Calculated properties

compound; space group; case; method; remark; surface energy [J/m²]
WC-type NbN; P-6m2, #187; (11-20) surface plane, thickness t = 5.9 Å; PW91; doubtful: it includes the strain energy of another functional's geometry; 2.80